Calculated properties

Within r2SCAN+rVV10, H-terminated Si(111) (one H per top Si atom) with 5.2 HF per nm² adsorbed (in-plane supercell area: 1.15 nm2) (remark: a rebuilt layer, which a real surface needn't reach; from a provisional projection) is found to have a bond-averaged H-Si ICOHP for added H atoms with Si coordination number 1 of -6.11 eV and a mean hydrogen–silicon bond order (ICOBI) for added hydrogen bound to 1 Si of 0.94. Within r2SCAN+rVV10, 4H-SiC(0001), with one H on each top Si atom, after adsorbing 4.1 HCl per nm² (in-plane supercell area: 0.98 nm2) (remark: a rebuilt layer, which a real surface needn't reach; from a provisional projection; on the hexagonally stacked one of this polytype's two terraces) is found to have a bond-averaged H-Si ICOHP for added H atoms with Si coordination number 1 of -6.23 eV and a mean hydrogen–silicon bond order (ICOBI) for added hydrogen bound to 1 Si of 0.85. Within r2SCAN+rVV10, Si0.5Ge0.5(100)-2×1 with one H per dimer atom, post-adsorption of 1.6 HF/nm² (in-plane supercell area: 1.23 nm2) (remark: a rebuilt layer, which a real surface needn't reach; from a provisional projection; one random arrangement of the alloy) is found to have a bond-averaged H-Si ICOHP for added H atoms with Si coordination number 1 of -5.99 eV and a mean hydrogen–silicon bond order (ICOBI) for added hydrogen bound to 1 Si of 0.94. Within r2SCAN+rVV10, a rearranged form of bare C54-TiSi2(001), after adsorbing 23.0 H per nm² (1.57 nm² cell) (remark: a rebuilt layer, which a real surface needn't reach; from a provisional projection) is found to have a mean H-Si ICOHP (added H bonded to 1 Si and 1 Ti) of -4.49 eV, a mean H-Si bond order ICOBI (added H bonded to 1 Si and 1 Ti) of 0.58, a mean H-Ti ICOHP (added H bonded to 1 Si and 1 Ti) of -1.41 eV and a mean H-Ti bond order ICOBI (added H bonded to 1 Si and 1 Ti) of 0.23. Within r2SCAN+rVV10, an otherwise bare NiSi(010) slab (Pnma, with b the smallest lattice parameter) carrying 0.9 H adatoms per nm² (in-plane supercell area: 1.13 nm2) (remark: from a provisional projection; the starting surface has a lower form) is found to have a bond-averaged H-Si ICOHP for added H atoms with Si coordination number 1 of -5.93 eV and a mean hydrogen–silicon bond order (ICOBI) for added hydrogen bound to 1 Si of 0.87.